First-principles data

## ordered Ga₀.₂₅Al₀.₇₅P (P-43m, #215), point defect K(Ga), an ordered alloy
hybrid DFT (HSE06) results
distance from the K atom to its nearest neighbour, P (charge -2): 2.81 Å
displacement of the K atom from the lattice site (charge -2): 0.34 Å